{"formula": "4H-SiC", "case": "vanadium atom occupying a C lattice site, 4H polytype, quasi-cubic (k) C site, neutral, 3 unpaired electrons, V relaxed off the site, like an interstitial beside a vacancy, 1e20 defects/cm³, averaged over directions", "xc": "PBEsol (partly with r²SCAN force constants) + T-matrix and Boltzmann transport", "remark": "the same calculation in r2SCAN missed its lab check; leaves out scattering by the defect's spin or reorientation; from a small supercell, whose images affect the defect strongly", "lattice thermal conductivity at 300 K with defect scattering from the mass difference only [W m-1 K-1]": 245, "lattice thermal conductivity at 300 K with defect scattering from force-constant changes only [W m-1 K-1]": 183}